When the removal of one surface atom as SiH4(g) on H-passivated 4H-SiC(0001), one H on each outermost Si, after 12.2 H per nm² have been taken up (0.98 nm² supercell) is calculated with rev-vdW-DF2//r²SCAN+rVV10 (remark: not checked against measurements; a rebuilt layer, which a real surface needn't reach; an upper bound; on the hexagonally stacked one of this polytype's two terraces), the ΔE$_{removal}$ at the most favorable site found, with any ligands drawn from the surface is 0.49 eV.
We ran rev-vdW-DF2//r²SCAN+rVV10 on the removal of one surface atom as H2O(g) on (001)-oriented anatase-phase TiO$_2$ with HF adsorbed on its previously bare surface at an areal density of 5.5 nm⁻² (1.28 nm² supercell) (remark: not checked against measurements; a rebuilt layer, which a real surface needn't reach; an upper bound; the starting surface has a lower form) and found that its ΔE$_{removal}$ at the most favorable site found, with any ligands drawn from the surface is 0.98 eV.
When the removal of one surface atom as InCl3(g) on Cl/InP(110) with 2.7 Cl atoms nm⁻² adsorbed on the originally clean surface (1.47 nm² supercell) is calculated with rev-vdW-DF2//r²SCAN+rVV10 (remark: not checked against measurements; a rebuilt layer, which a real surface needn't reach; an upper bound), the ΔE$_{removal}$ at the most favorable site found, with any ligands drawn from the surface is 4.66 eV.
We ran HSE06//r²SCAN+rVV10 on the removal of one surface atom as GaCl3(g) on GaN(10-10), with one OH on each top Ga and one H on each top N, after replacing 4.1 OH per nm² by Cl (0.99 nm² cell) (remark: not checked against measurements; an upper bound) and found that its ΔE$_{removal}$ at the most favorable site found, with any ligands drawn from the surface is 5.46 eV.
When the removal of one surface atom as GeI2(g) on bare buckled-dimer Ge(100), p(2×2) cell, following iodine adsorption to 12.5 × 10¹⁴ cm⁻² (1.28 nm² supercell) is calculated with HSE06//r²SCAN+rVV10 (remark: not checked against measurements; a lower structure may exist; a rebuilt layer, which a real surface needn't reach; an upper bound), the ΔE$_{removal}$ at the most favorable site found, with any ligands drawn from the surface is 0.47 eV.
We ran rev-vdW-DF2//r²SCAN+rVV10 on the removal of one surface atom as Ag(g) on H/Ag(111) with 1.2 H atoms nm⁻² adsorbed on the originally clean surface (0.86 nm² supercell) (remark: not checked against measurements; an upper bound) and found that its ΔE$_{removal}$ at the most favorable site found, with any ligands drawn from the surface is 3.30 eV.
When the removal of one surface atom as RuBr3(g) on Br/Ru(10$\bar{1}$0) with 6.5 Br atoms nm⁻² adsorbed on the originally clean surface (0.92 nm² supercell) is calculated with rev-vdW-DF2//r²SCAN+rVV10 (remark: not checked against measurements; an upper bound; its electronic state is in doubt; r2SCAN+rVV10's magnetism here may be an artefact), the ΔE$_{removal}$ at the most favorable site found, with any ligands drawn from the surface is 8.39 eV.
We ran rev-vdW-DF2//r²SCAN+rVV10 on the removal of one surface atom as ZrF4(g) on fluorinated monoclinic ZrO$_2$(001), with 7.5 bridging F per nm², after replacing 0.9 O per nm² by 2 F each (1.07 nm² supercell) (remark: not checked against measurements; a rebuilt layer, which a real surface needn't reach; an upper bound) and found that its ΔE$_{removal}$ at the most favorable site found, with any ligands drawn from the surface is 4.19 eV.